First-principles data

Within LDA, Pca2₁ HfO<sub>2</sub> with 6.25% Ce on the cation sites ((001) film, in-plane biaxial strain 0%, a single quasi-random Hf<sub>30</sub>Ce<sub>2</sub>O<sub>64</sub> configuration) (remark: not checked against measurements) is found to have a calculated band gap (counting any defect levels) of 2.15 eV. Within r²SCAN+rVV10, the polar Pca2₁ phase of ZrO<sub>2</sub> with 3.12 cat.% Mg and 3.12 cat.% W (σ = 0, single SQS configuration, Zr<sub>30</sub>MgWO<sub>64</sub>) (remark: not checked against measurements) is found to have a calculated band gap (counting any defect levels) of 2.85 eV. the P21/c monoclinic phase of HfO<sub>2</sub> with La dopants at 6.25% of cation sites and charge-neutralizing O vacancies at 1.56% of sites (-2% biaxial strain relative to the polar phase's (001) plane, lowest-energy orientation for this phase, one Hf<sub>30</sub>La<sub>2</sub>O<sub>63</sub> SQS cell) was studied in LDA (remark: not checked against measurements), where its calculated band gap (counting any defect levels) equals 3.58 eV. Within HSE06, polar orthorhombic (Pca21) ZrO2 with Ta on 12.5% of the cation sites and compensating vacancies on 3.12% of the cation sites (stress-free, one quasi-random Zr27Ta4O64 cell) (remark: not checked against measurements) is found to have a calculated band gap (counting any defect levels) of 5.03 eV. the polar Pca2₁ phase of Hf<sub>0.5</sub>Zr<sub>0.5</sub>O<sub>2</sub> with 6.25 cat.% Al and 6.25 cat.% Ta ((001) film, in-plane biaxial strain -2%, a single quasi-random Hf<sub>14</sub>Zr<sub>14</sub>Al<sub>2</sub>Ta<sub>2</sub>O<sub>64</sub> configuration) was studied in HSE06 on r²SCAN+rVV10 geometries (remark: not checked against measurements), where its calculated band gap (counting any defect levels) equals 5.30 eV. tetragonal (P42/nmc) Hf0.5Zr0.5O2 with Ge on 6.25% of the cation sites (clamped to the polar phase's (001) plane at -3% biaxial strain, in its own lowest orientation, one quasi-random Hf15Zr15Ge2O64 cell) was studied in PBEsol (remark: not checked against measurements; the tetragonal cell is distorted, and is tetragonal only on average), where its calculated band gap (counting any defect levels) equals 4.15 eV. vacancy-compensated Mg-doped Pca2₁ ZrO<sub>2</sub>, Mg on 3.12% of cation sites and vacancies on 1.56% of O sites ((111) epitaxial film, -1% biaxial strain, alloy modeled by one Zr<sub>31</sub>MgO<sub>63</sub> SQS, polarization reversal of 32 formula units along the lowest path found without constraints) was studied in HSE06 on r²SCAN+rVV10 geometries, where its calculated band gap (at the transition state) equals 5.43 eV. vacancy-compensated Bi-doped Pca2₁ Hf<sub>0.5</sub>Zr<sub>0.5</sub>O<sub>2</sub>, Bi on 18.8% of cation sites and vacancies on 4.69% of O sites (stress-free boundary conditions, one quasirandom Hf<sub>13</sub>Zr<sub>13</sub>Bi<sub>6</sub>O<sub>61</sub> simulation cell, whole-cell polarization switching that swaps polar and spacer layers) was studied in HSE06 on r²SCAN+rVV10 geometries (remark: includes an atom's hop to another site), where its calculated band gap (at the transition state) equals 3.68 eV. Within HSE06, wurtzite AlN with Zn on 12.5% of the cation sites and compensating vacancies on 4.17% of the N sites (stress-free, one quasi-random Al42Zn6N46 cell) (remark: this method missed its lab check) is found to have a calculated band gap (counting any defect levels) of 2.26 eV. Within HSE06 on r²SCAN+rVV10 geometries, vacancy-compensated Co-doped Pca2₁ HfO<sub>2</sub>, Co on 9.38% of cation sites and vacancies on 4.69% of O sites (σ = 0, Hf<sub>29</sub>Co<sub>3</sub>O<sub>61</sub> SQS (one configuration), homogeneous P reversal through P4_2/nmc) is found to have a calculated band gap (at the transition state) of 3.77 eV. orthorhombic antipolar ZrO<sub>2</sub> (space group No. 61, Pbca) containing scandium on 12.5% and niobium on 12.5% of its cation sites (σ = 0, single SQS configuration, Zr<sub>24</sub>Sc<sub>4</sub>Nb<sub>4</sub>O<sub>64</sub>) was studied in r²SCAN+rVV10 (remark: not checked against measurements), where its calculated band gap (counting any defect levels) equals 3.46 eV. Within HSE06, wurtzite-structure AlN containing 2.08 at.% lithium and 4.17 at.% silicon relative to total cations (σ = 0, single SQS configuration, Al<sub>45</sub>Si<sub>2</sub>LiN<sub>48</sub>) (remark: this method missed its lab check) is found to have a calculated band gap (counting any defect levels) of 4.79 eV. Within HSE06 on r²SCAN+rVV10 geometries, vacancy-compensated Ca-doped Pca2₁ Hf<sub>0.5</sub>Zr<sub>0.5</sub>O<sub>2</sub>, Ca on 3.12% of cation sites and vacancies on 1.56% of O sites (ε = -2% (biaxial), (001) film, Zr<sub>16</sub>Hf<sub>15</sub>CaO<sub>63</sub> SQS supercell, uniform P reversal, oxygen moving across the cation planes via a Pbcm structure) is found to have a calculated band gap (at the transition state) of 4.91 eV. Within HSE06 on r²SCAN+rVV10 geometries, Sn-doped, O-deficient polar orthorhombic Pca2_1 Hf<sub>0.5</sub>Zr<sub>0.5</sub>O<sub>2</sub> with Sn on 6.25% of cation sites and uncompensated vacancies on 3.12% of O sites (stress-free boundary conditions, one quasirandom Hf<sub>15</sub>Zr<sub>15</sub>Sn<sub>2</sub>O<sub>62</sub> simulation cell, whole-cell polarization switching that swaps polar and spacer layers) is found to have a calculated band gap (at the transition state) of 3.57 eV. Within HSE06 on r²SCAN+rVV10 geometries, polar orthorhombic (Pca21) HfO2 with Co on 3.12% of the cation sites and compensating vacancies on 1.56% of the O sites (stress-free, one quasi-random Hf31CoO63 cell, uniform polarization reversal with oxygen crossing the cation planes, through Pbcm) is found to have a calculated band gap (at the transition state) of 4.08 eV. Within LDA, gadolinium-doped tetragonal Hf<sub>0.5</sub>Zr<sub>0.5</sub>O<sub>2</sub> (space group P42/nmc) with Gd on 6.25% of its cation sites and compensating vacancies on 1.56% of its O sites (+1% biaxial strain relative to the polar phase's (111) plane, lowest-energy orientation for this phase, one Hf<sub>15</sub>Zr<sub>15</sub>Gd<sub>2</sub>O<sub>63</sub> SQS cell) (remark: not checked against measurements; the tetragonal cell is distorted, and is tetragonal only on average; 4f levels left out) is found to have a calculated band gap (counting any defect levels) of 4.00 eV. a 5-layer stack of MoS2 in AbA BcB CaC AcA BaB stacking (stacking listed bottom to top, anions in uppercase) was studied in rev-vdW-DF2 (remark: not checked against measurements), where its calculated band gap equals 0.94 eV. Within HSE06 on r²SCAN+rVV10 geometries, polar orthorhombic (Pca21) Hf0.5Zr0.5O2 with Ti on 12.5% of the cation sites ((001) film at 0% biaxial strain, one quasi-random Hf14Zr14Ti4O64 cell) (remark: not checked against measurements) is found to have a calculated band gap (counting any defect levels) of 4.61 eV. Within rev-vdW-DF2 with spin-orbit coupling, a stack of MoS2, WS2 and WS2 (bottom to top) in AbA BaB AbA stacking (sites lettered from the bottom, anions in capitals, strained to a common lattice) (remark: not checked against measurements) is found to have a calculated band gap of 1.06 eV. Within HSE06 on r²SCAN+rVV10 geometries, (Ga, Cl) co-doped anatase TiO<sub>2</sub> (1 Ga_Ti + 1 Cl_O in 16 f.u.) (relaxed to zero stress, lowest-energy configuration sampled, SG P1) (remark: not checked against measurements) is found to have a calculated band gap of 3.71 eV. Within HSE06 on r²SCAN+rVV10 geometries, HfO<sub>2</sub> (Pca2₁) ((001) film, biaxial strain ε = +1%, uniform switching, oxygen passing through the cation planes via the Pbcm structure) is found to have a calculated band gap (at the transition state) of 5.97 eV. Within r²SCAN+rVV10, the antipolar Pbca phase of Hf<sub>0.5</sub>Zr<sub>0.5</sub>O<sub>2</sub> with 9.38% Ge substitution on the cation sublattice (σ = 0, single SQS configuration, Zr<sub>15</sub>Hf<sub>14</sub>Ge<sub>3</sub>O<sub>64</sub>) (remark: not checked against measurements) is found to have a calculated band gap (counting any defect levels) of 3.89 eV. Within r²SCAN+rVV10, perovskite (SrTiO<sub>3</sub>)_4 containing 1 substitutional Hf at Ti positions ((001) film coherently strained to LaNiO<sub>3</sub>, space group P4) (remark: not checked against measurements; for one orientation of the dopants) is found to have a calculated band gap of 2.67 eV. Pca2₁ ZrO<sub>2</sub> with 6.25% Ce on the cation sites (ε = -2% (biaxial), (111) film, Zr<sub>30</sub>Ce<sub>2</sub>O<sub>64</sub> SQS supercell, uniform P reversal along the tetragonal-mediated path) was studied in HSE06 on r²SCAN+rVV10 geometries, where its calculated band gap (at the transition state) equals 4.21 eV.